formula	symmetry	system	functional	result
NiTiMoO6	P-31c	-	r²SCAN+U	maximum local magnetic moment 1.66 μB; saturation magnetisation μ_0M_s 0.00 T; E(lowest non-FM order) − E(FM) -8 meV per magnetic atom
Pd7In5	C2/m, no. 12	-	r²SCAN	shear modulus G 27 GPa; elastic modulus 77 GPa
Mg4V3O7	C2/m, no. 12	-	r²SCAN+U	shear modulus G 122 GPa; elastic modulus 296 GPa
MgMnVO4	Imma, no. 74	-	r²SCAN+U	total magnetic moment per atom 0.00 μB per atom
LaIrS3	Pnma, no. 62	-	r²SCAN+rVV10	formation energy per atom -1.52 eV atom⁻¹
BaAgZnO3	Cmc21, no. 36	-	r²SCAN	total magnetic moment per atom 0.00 μB per atom
LiAgGeO2	Cm, no. 8	-	r²SCAN	ρ 6.48 g cm⁻³; ΔE vs. competing phases 54 meV/atom; E_coh per atom 4.30 eV atom⁻¹; N(EF) 0.06 per eV per atom
LaAu3Zn5	P4mm	-	r²SCAN	mean atomic volume 18.1 Å^3/atom
Cu3AsP	P-3m1	-	r²SCAN+rVV10	ΔE vs. competing phases 12 meV/atom
Fe3Pd2Pt	Cmmm, no. 65	-	r²SCAN	shear modulus G 79 GPa; elastic modulus 209 GPa
Ti2P	Pnma	(001) surface	r²SCAN	surface energy per unit area 2.09 J m-2
HoGaBr6	P2/c, no. 13	without spin polarization	r²SCAN+rVV10	formation energy per atom -1.43 eV atom⁻¹
Nb8C	P21/m, no. 11	-	r²SCAN	total magnetic moment per atom 0.00 μB per atom
CoNb4SiTe4	Ibam, no. 72	-	optB88-vdW	mean atomic volume 23.3 Å^3/atom
CuCd2O3	C2/c, no. 15	-	r²SCAN+U	maximum local magnetic moment 0.63 μB; saturation magnetisation μ_0M_s 0.00 T; E(lowest non-FM order) − E(FM) -7.4 meV per magnetic atom
BaGa3SbO5	P-1, no. 2	-	r²SCAN	ρ 5.73 g cm⁻³; ΔE vs. competing phases 79 meV/atom; E_coh per atom 4.74 eV atom⁻¹; N(EF) 0.02 per eV per atom